Simulation summary

the reaction Al(N(CH3)2)I2* → Al(N(CH3)2)I* + I* on Al/Cu-terminated η2-CuAl(001) (axes b < c < a) was studied in r²SCAN+rVV10//rev-vdW-DF2 (remark: this method puts whole depositions too far uphill), where its reaction energy (each species adsorbed separately) equals -0.06 eV. Within r²SCAN+rVV10, the reaction O-Zr(NMe2)3* + OH → O-Zr(NMe2)2(NMeCH2)* + H2O (hydrogen abstraction by a radical; following O-H* + Zr(NMe2)4 → O-Zr(NMe2)3* + HNMe2; the grafted Zr is bonded to one O and one OH of the surface) on α-cristobalite SiO2(101) with 4.9 single Si-OH groups per nm² (lateral cell area of 1.63 nm²) (remark: not checked against measurements; the starting surface has a lower form) is found to have a reaction energy (from the separated reactants to the separated products) of -1.38 eV, a reaction energy (from the separated reactants to the adsorbed products, before desorption) of -1.60 eV and a desorption energy of the gaseous product of 0.22 eV. Within optB88-vdW//rev-vdW-DF2, cleavage of SiH3CH3* into SiH2CH3* + H* on a tetragonal WSi2(112) slab terminated by Si and pre-covered by 4.8 CH3 per nm² (lateral cell area: 1.24 nm²) (remark: not checked against measurements; the surface itself rearranges) is found to have a reaction energy (each species adsorbed separately) of -0.22 eV. Within RPBE//r²SCAN+rVV10, the ligand transfer F* + SiF3Cl → Cl* + SiF4, which hands Cl to a top Zn atom (originally bonded to 4 F and 1 O) on fluorinated wurtzite ZnO(10-10), with 11.9 F per nm² (1.34 nm² cell) (remark: not checked against measurements; other bonds change too; the surface is metastable, as it has a lower form) is found to have a reaction energy (from the separated reactants to the adsorbed products, before desorption) of 0.58 eV. The reaction As-As + HCl → As-Cl + H-As of one molecule with one As-As bond in As2Se3 (amorphous) (bond length 2.48 Å at one typical site, As under attack bonded to 2 Se and 1 As, leaving As to 2 Se and 1 As, inclined 97° and 102° to the bond) was studied in PBE0-D3(BJ) on r²SCAN+rVV10 geometries (remark: the same calculation in r2SCAN+rVV10 missed its lab check on reaction energies; a learned potential made the glass; the attacked bond doesn't fully break), where its reaction energy (from the free gas and the empty glass, negative if favourable) equals 0.34 eV. Within r²SCAN+rVV10//rev-vdW-DF2, SiHN(C(CH3)(NCH3))(CH3)* → SiN(C(CH3)(NCH3))(CH3)* + H* over NiSi(010), Ni/Si termination, axes b < a < c (remark: not checked against measurements) is found to have a reaction energy (each species adsorbed separately) of -0.26 eV. Within r²SCAN+rVV10, the etch step *WBr4 + *Br → WBr5(g) (the W is an adatom, and takes Br from the terrace) on Br-covered W(110) (0.9 Br atoms per nm² on the terrace) (A = 1.13 nm² per surface cell) (remark: not checked against measurements; its electronic state is in doubt) is found to have a reaction energy (to the adsorbed product in its lowest form found) of 1.19 eV. The ligand transfer F* + AlH(CH3)2 → H* + AlF(CH3)2, which hands H to a top La atom (originally bonded to 9 F) on LaF3(0001) surface (A = 1.33 nm² per surface cell) was studied in RPBE//r²SCAN+rVV10 (remark: not checked against measurements; other bonds change too), where its reaction energy (from the separated reactants to the separated products) equals 0.42 eV, its reaction energy (from the separated reactants to the adsorbed products, before desorption) equals -0.31 eV and its desorption energy of the gaseous product equals 0.72 eV.